DFT results

We ran r²SCAN on C at an interstitial site (C_i) in Pd38Zn6As (Amm2) and found that its single-atom carbon binding energy in the host is 0.03 eV, its relaxation volume Ω_rel of an interstitial carbon atom is 6.8 Å³ and its M_tot(host cell + one C atom) − M_tot(host cell) is -1.23 μ_B.
We ran r²SCAN on C at an interstitial site (C_i) in ScNi4Si (P-6m2) and found that its single-atom carbon binding energy in the host is -1.04 eV, its relaxation volume Ω_rel of an interstitial carbon atom is 11.6 Å³ and its M_tot(host cell + one C atom) − M_tot(host cell) is 0.00 μ_B.